DFT results

La1 Mn1 Si2 (Cmcm, no. 63), single arsenic impurity atom | DFT-r2SCAN | enthalpy of dissolution per As atom: -0.80 eV | As solution enthalpy at saturation: 1.22 eV | volume change per As solute atom: 3.9 Å^3 | heat of solution at saturation minus that from the element: 2.02 eV